DFT results

baddeleyite-type HfO$_{2}$, cobalt interstitial ($\mathrm{Co_{i}}$), charge +2, spin 1/2, about Ci symmetry, nucleus: Co with 4 O at 1.87 to 1.89 Å and 2 Hf at 2.53 Å, part of the defect and with the most spin by PBEsol on HSE06 geometries (remark: not checked against measurements) → C$_{Q}$(⁵⁹Co) 75.5 MHz